Simulation summary

Task: estimate the r2SCAN meta-GGA result for the RhCoP(100) surface (space group P4/nmm, #129) (3.5 Å thin film).
Answer: magnetic moment 0.36 μB/atom

Q: What does r2SCAN meta-GGA give for the Mn3Fe4Co2Ni(110) surface (space group Pmmm, #47) (8.0 Å thin film)?
A: The magnetic moment is 2.55 μB/atom.

Q: What does HISS give for the NpBr3(0001) surface (space group P63/m, #176) (6.5 Å thin film)?
A: The magnetic moment is 1.00 μB/atom.

Q: What does HSE06 hybrid DFT give for the NpS2(001) surface (space group P4/nmm, #129) (14.9 Å thin film)?
A: The magnetic moment is 1.25 μB/atom.

Task: estimate the HISS result for an ultrathin sheet of CuC4N2H4Cl2 (space group C2/m, #12) (layer count 3).
Answer: magnetic moment 0.08 μB/atom

Q: What does HISS give for the MnFeAl2(100) surface (space group I-4m2, #119) (3.6 Å thin film)?
A: The magnetic moment is 1.51 μB/atom.

Task: estimate the GGA-PBEsol result for the (110) surface of FePtCu2 (space group P4mm) (5.7 Å film).
Answer: magnetic moment 0.81 μB/atom

Task: estimate the r2SCAN meta-GGA result for the (101) surface of Co5BSi2 (space group I4/mcm) (5.8 Å film).
Answer: magnetic moment 0.78 μB/atom

Q: What does GGA-PBEsol give for GdPdSb (space group P63mc, #186)?
A: The magnetic moment is 2.33 μB/atom.

Task: estimate the DFT-LDA result for the (001) surface of YFeF6 (space group Fm-3m) (12.3 Å film).
Answer: magnetic moment 0.62 μB/atom

Task: estimate the r2SCAN+rVV10+SOC result for CrSb3Se4S4 (space group C2/m, #12).
Answer: magnetic moment 0.18 μB/atom

Q: What does MGGAC give for GdY2Ag3In3 (space group Amm2, #38)?
A: The magnetic moment is 0.81 μB/atom.

Task: estimate the HSE12s result for Cs2PuO2Br4 (space group C2/m, #12).
Answer: magnetic moment 0.22 μB/atom

Task: estimate the r2SCAN meta-GGA result for the Nb2Co3Cu(010) surface (space group Ama2, #40) (8.2 Å thin film).
Answer: magnetic moment 0.92 μB/atom

Task: estimate the GGA-PBEsol result for the Pt4NiGa(100) surface (space group Cmmm, #65) (7.8 Å thin film).
Answer: magnetic moment 0.11 μB/atom

Task: estimate the HSE06 hybrid DFT result for a (0001) film of Ru2IrO6 (about 8 Å thick ({111} on the underlying cubic axes), with Se for the outermost O).
Answer: magnetic moment 0.33 μB/atom